When Na4Sc3VSe8 (space group #166) is calculated with r2SCAN meta-GGA, the ab-plane effective electron mass is 2.5 m_e and the electron effective mass me* along the c direction is 44 m_e.